We ran MGGAC on orthorhombic BeHgCdS3 (Imm2) (in the BeHgZnS3 lattice) and found that its theoretical smallest direct gap is 2.121 eV. When tetragonal Cs2HfBr5I (I4mm) (-1% (110) biaxial strain) is calculated with hybrid DFT (HSE06), the theoretical smallest direct gap is 3.857 eV, the hole mass (harmonic mean over directions) is 0.992 m_e, the energy relative to the unstrained cell is 0.419 meV/atom and the mean in-plane stress, positive in tension is -0.145 GPa. We ran DFT (r2SCAN) on rhombohedral Ga5N2As3 (R3m) and found that its volume is 18 Å³ per atom. We ran r2SCAN+rVV10 on monoclinic SnPb7Se4Te4 (Pm) and found that its density is 7.941 g/cm³, its mean distance to the nearest neighbour is 3.083 Å, its lattice constant a is 8.915 Å, its lattice constant b is 4.453 Å, its lattice constant c is 13.37 Å and its β of the conventional cell is 109.3 °.